Calculated properties

exchange reaction TaBr5(g) + AlH(CH3)2(g) → TaHBr4(g) + Al(CH3)2Br(g) by ωB97X-D3(BJ) -> length of the newly formed Ta–H bond in the first product 1.72 Å, Ta–H Mayer bond order in the first product (new bond) 0.95, Hirshfeld stockholder charge on the first product's tantalum atom 0.47 e, new Al–Br bond length in the second product 2.27 Å, MBO(Al–Br) for the new bond in the second product 1.12, Hirshfeld charge on Al in the second product 0.55 e
gaseous TaHCl2⁺, doublet, cation of: dichlorohydridotantalum by ωB97X-D3(BJ) -> Ta–H interatomic distance 1.740 Å, central atom–ligand distance d(Ta–Cl) 2.192 Å, chlorine–tantalum–chlorine angle 118 °, Cl–Ta–H angle 111 °
gaseous TaH2F2, name: difluorodihydridotantalum by ωB97X-D3(BJ) -> central atom–ligand distance d(Ta–H) 1.751 Å, central atom–ligand distance d(Ta–F) 1.864 Å, fluorine–tantalum–fluorine angle 134 °, F–Ta–H angle 105 °, hydrogen–tantalum–hydrogen angle 96 °
gaseous TaHBr4 by PBE0-D3(BJ) -> Ta-H bond length (central atom to ligand) 1.719 Å, shortest centre–ligand Ta–Br bond length 2.409 Å, d_max(Ta-Br), center to ligand 2.439 Å, IAO atomic charge at the Ta centre 1.04 e, net atomic charge of the central tantalum atom by Bader partitioning 2.25 e
gaseous TaHCl3⁺, singlet, cation of: trichlorohydridotantalum by ωB97X-D3(BJ) -> Ta–H interatomic distance 1.730 Å, central atom–ligand distance d(Ta–Cl) 2.195 Å, chlorine–tantalum–chlorine angle 114 °, Cl–Ta–H angle 104 °
gaseous TaHF3⁺, singlet, cation of: trifluorohydridotantalum by ωB97X-D3(BJ) -> Ta–H interatomic distance 1.733 Å, central atom–ligand distance d(Ta–F) 1.801 Å, F-Ta-F bond angle (min.) 113 °, θ_max(F–Ta–F) 114 °, F–Ta–H angle 105 °